DFT results

1. SrZnF4 (Cmc21): HSE06 theoretical minimum direct energy gap 7.15 eV, theoretical energy gap including spin-orbit interaction 6.87 eV
2. K2AgAuS2 (C2/m): r2SCAN+rVV10 theoretical minimum direct energy gap 2.80 eV, theoretical energy gap including spin-orbit interaction 2.34 eV